Calculated properties

crystal & space group & case & functional & remark & result \\
\hline
NaAlSe$_{2}$ (sodium aluminum selenide) & C2/m & (001)-oriented surface, 16.9 Å thick & TM & - & ionization potential 6.27 eV \\
MgLaGa2Al & I-4m2 & (100) surface, 10.8 Å film & LDA & doubtful: it includes the strain energy of another functional's geometry & surface formation energy 1.20 J/m^2 \\
LaY3AgAu & I4/mmm & - & LDA & doubtful: it includes the strain energy of another functional's geometry & E$_{form}$ -0.40 eV per atom \\
PtTeCl$_{2}$ & - & sheet & HISS & - & calculated largest energy gap near the Fermi level 2.676 eV; calculated E$_{LUMO}$ − E$_{HOMO}$ 2.676 eV \\
CaRhSn2 & Cmcm & (001) surface, 11.2 Å film & r2SCAN+SOC & - & surface formation energy 0.95 J/m^2 \\
RbAuBr$_{4}$ (rubidium gold bromide) & P2$_{1}$/c & (001)-oriented surface, 8.7 Å thick & r²SCAN & - & calculated smallest direct gap 1.714 eV \\
SnGe3 & Imm2 & (010) surface, 13.7 Å film, hydrogen-capped & HSE06 & doubtful & CBM depth below vacuum 4.24 eV \\
layered LiRhO$_{2}$ & - & Mg on the Li site ($\mathrm{Mg_{Li}}$), 1 out of 13 & WC & doubtful: the moment doesn't fit the electron count, so bands are partly filled on this k-mesh & total magnetization of the cell 0.719 μB; highest spin magnetic moment among all atomic sites 0.059 μB \\
InGaSSe & Cm & sheet, number of layers: 3 & r2SCAN+D3(BJ) & - & hole eff. mass (directional harmonic avg.) 1.544 m0 \\
Ti-Mo-Co-Ni compound Ti$_{4}$Mo$_{2}$CoNi & I4/mmm & - & PBEsol & - & average DOS within approximately ±0.4 eV of the Fermi level 0.918 states/eV per atom; G$_{H}$ 53.23 GPa; aggregate Young's modulus Y (VRH) 145.5 GPa; frequency of the highest optical mode at Γ in the computed cell 309.3 1/cm; mixing energy relative to Ti$_{2}$MoNi and Ti$_{2}$MoCo in the P4/mmm structure 1.949 meV per atom; ν$_{H}$ 0.367 \\
Zr-Ru-Fe-Sn compound ZrRuFeSn & F$\bar{4}$3m & neutral vacancy on the Sn sublattice ($\mathrm{V_{Sn}}$), supercell size: 32 atoms & LDA & - & total magnetization of the cell 1.942 μB; highest spin magnetic moment among all atomic sites 0.381 μB \\
Ca-Mg-In compound Ca$_{3}$Mg$_{7}$In$_{4}$ & P$\bar{1}$ & Y on the Ca site ($\mathrm{Y_{Ca}}$) (18-fold site), 1 out of 6 & r2SCAN+D3(BJ) & - & ΔE$_{sub}$ -0.19 eV \\
RuAl2 & Fddd & Se substituting for Ru, 1 in 8 & r2SCAN+rVV10 & - & ΔE$_{sub}$ 5.15 eV \\
Rh-In compound Rh$_{3}$In$_{4}$ & R$\bar{3}$m & - & r2SCAN+SOC & - & average DOS within approximately ±0.2 eV of the Fermi level 0.482 states/eV per atom \\
Sr-Ag compound Sr$_{8}$Ag & I4/mmm & (001)-oriented surface, 6.6 Å thick & HISS & doubtful: it includes the strain energy of another functional's geometry & surface formation energy 0.33 J/m^2 \\
LaIr2GeP & P4/nmm & - & PBEsol & - & average DOS within approximately ±0.2 eV of the Fermi level 0.455 states/eV per atom; G$_{H}$ 74.59 GPa; aggregate Young's modulus Y (VRH) 197.1 GPa; elastic constant C$_{11}$ 250.1 GPa; elastic constant C$_{12}$ 143.4 GPa; elastic constant C$_{13}$ 148.6 GPa \\
Pt-Ag-Sn compound Pt$_{2}$AgSn$_{4}$ & R$\bar{3}$m & Sb on the Sn site ($\mathrm{Sb_{Sn}}$) (4-fold site), 1 out of 16 & HSE06 & - & ΔE$_{sub}$ 0.26 eV \\
Ga$_{5}$AlAs$_{5}$Sb & Cm & neutral H at an interstitial site ($\mathrm{H_{i}}$), supercell size: 36 atoms & HSE06 & - & calculated largest energy gap near the Fermi level 1.033 eV; calculated E$_{LUMO}$ − E$_{HOMO}$ 0.000 eV \\
MnIr2Al4 & R-3m & - & PBEsol & - & bulk modulus 170 GPa \\
MgCdSeTe & Cc & (010) surface, 8.8 Å film & LDA & - & ionization potential 5.91 eV \\
CoAsO$_{4}$ & C2/m & sheet, number of layers: 4 & PET-OMAD-S+D3(BJ) (machine-learned potential) & - & cleavage energy 0.47 J/m^2 \\
RaCrS$_{2}$ (radium chromium sulfide) & - & (001) film, ~9 Å thick, indexed on the ordered crystal's axes, outermost S replaced by Te & PBEsol & - & net spin moment 1.00 μB/atom \\
SrMgPd2 & R-3m & (11-20) surface, 13.5 Å film & PBEsol & - & average DOS within approximately ±0.2 eV of the Fermi level 0.455 states/eV per atom \\
MgMnIn$_{4}$Se$_{8}$ (magnesium manganese indium selenide) & R3m & - & SCAN+rVV10 & - & average DOS within approximately ±0.4 eV of the Fermi level 0.102 states/eV per atom; DOS spin polarization near E$_{F}$ 88.04 %; highest spin magnetic moment among all atomic sites 4.342 μB \\